DFT results

HSE06 on r²SCAN geometries run on a-InGaZnO₄ (low density, 5.24 g/cc), O atom (bonded to 2 In, 1 Ga and 1 Zn; 2.70 Å from the defect) at an O vacancy holding two H (charge 0; as two H on metals; the missing O was bonded to 2 In and 1 Ga; nearest metals Ga at 1.8 Å, In at 2.3 Å, In at 2.4 Å, Ga at 3.2 Å and Ga at 3.4 Å) (remark: such values missed their lab check; a learned potential made the glass) finished: NQCC C_Q for ¹⁷O = 2.71 MHz